First-principles data

r2SCAN+rVV10 predicts that Mn(SH)Br (Pmn2$_{1}$) has a density of 3.76 g/cm³, an energy above competing phases of -11 meV/atom and a cohesive energy of 3.40 eV/atom.

r2SCAN+rVV10 predicts that Mg$_{5}$CBi$_{2}$ (P4/mmm) has a density of 4.97 g/cm³, an energy above competing phases of 146 meV/atom, a cohesive energy of 2.78 eV/atom and a states at Fermi level of 0.33 per eV per atom.

r2SCAN predicts that Sr2Bi3RuO12 (C2) has a density of 6.52 g/cm³, an energy above competing phases of 23 meV/atom and a cohesive energy of 4.35 eV/atom.

r2SCAN+rVV10 predicts that NiAlSb (Pmma) (no spin) has a density of 6.51 g/cm³, a cohesive energy of 4.19 eV/atom and a states at Fermi level of 0.422 per eV per atom.